{"compound": "Ag₂SrGeSe₄", "space_group": "I222, no. 23", "method": "strained cells' stresses (r2SCAN)", "longitudinal modulus, as AMSET was given it [GPa]": 60}
{"compound": "O3-ScNaO₂", "system": "temperature: 300, bands: hse06, carriers: electrons, doping: 19", "method": "strained cells' stresses (r2SCAN)", "longitudinal modulus, as AMSET was given it [GPa]": 224}